Simulation summary

r²SCAN gives Y4CuZn2Al [R-3m] an atomic volume of 22.4 Å³ per atom.
r²SCAN predicts that In2SbPS6 [Pmn2_1] (remark: without LO-TO splitting) has a highest Γ-point phonon frequency of 491 1/cm.
HSEsol predicts that ScIr2Al3 [P6/mmm] (lattice parameters set to YIr2Al3 values) has a computed VBM–CBM gap of 0.00 eV.
r²SCAN gives K2Al2SeS3 [P1] an E_form of -1.45 eV/atom.
HSE predicts that Ag2CdSnSeS3 [Pm] has a mh* (harmonic average over directions) of 0.355 m₀.
GGA-PBEsol gives La2CdPbO4Br2 [Amm2] an electron effective mass m* of 0.90 m₀.
GW (G₀W₀@HSE06) predicts that CuAu-ordered copper aluminium diselenide (uniaxial strain ε = -0.8% along [110]) has a computed VBM–CBM gap of 2.36 eV. As measured, unstrained CuAlSe2 (chalcopyrite, I-42d) has a band gap of 2.65 eV (110 K).
GGA-PBEsol gives Ti2TaAl5 [I4/mmm] a density of electronic states g(E) within roughly 0.2 eV on either side of the Fermi level of 0.626 states/eV per atom, a GH of 79.81 GPa, a Hill Young's modulus EH of 198.3 GPa, an elastic modulus C11 of 195.3 GPa, an elastic modulus C12 of 102.8 GPa and an elastic modulus C13 of 87.62 GPa.
LDA gives W2VMoC4 [R3m] a density of electronic states g(E) within roughly 0.2 eV on either side of the Fermi level of 0.566 states/eV per atom.
optB86b-vdW gives In6SbAs5 [Cm] (remark: doubtful: it includes the strain energy of another functional's geometry) an E_form of -0.04 eV/atom.
r²SCAN gives YScZnIn [F-43m] (remark: doubtful) an EPC constant λ of 0.256.
TM gives La2YTl3S3TeSe2 [P1] an E_form of -1.44 eV/atom.